Computed values

| Crystal | Case | Functional | Remark | Result |
|---|---|---|---|---|
| methylated amorphous SiO<sub>2</sub> as a model for SiOCH, with 2.8 Si–CH<sub>3</sub> nm⁻² and 1.4 OH nm⁻² | reaction O-H* + HfCp(NMe2)3 → O-Hf(C5H5)(NMe2)2* + HNMe2 (HfCp(NMe2)3 = (cyclopentadienyl)tris(dimethylamido)hafnium), surface cell area 1.45 nm², p = 10 Pa | transition-state theory on optB88-vdW//r²SCAN+rVV10 | r2SCAN+rVV10 missed its lab check on sticking probabilities; one patch of a glass that a learned potential made; the slab may have a lower form | Arrhenius activation energy at 250 °C, relative to the adsorbed state 0.07 eV; log10 of the rate constant from the adsorbed state in s⁻¹ at 250 °C 11.8; log10 k<sub>r</sub> (reverse reaction, k<sub>r</sub> in s⁻¹) at 250 °C 3.7; log10 of the reactive sticking coefficient at 250 °C 0.0 |
| bare W(110) | reaction Hf(NEtMe)4 → C12H31HfN4* + H* (by C-H scission; Hf(NEtMe)4 = tetrakis(ethylmethylamido)hafnium) at a full inhibitor layer of acetic acid (bound by AcOH → C2H3O2* + ½ H2; 7.4 per nm²), 1.48 nm² cell, gas at 10 Pa | transition-state theory on optB88-vdW//r²SCAN+rVV10 | not checked against measurements; from a constrained structure, not a true saddle; the inhibitors move aside, over an unknown barrier; with estimated vibrations | Arrhenius activation energy at 250 °C, relative to the adsorbed state 3.80 eV; log10 of the rate constant from the adsorbed state in s⁻¹ at 250 °C -27.2; log10 of the reactive sticking coefficient at 250 °C -40.1 |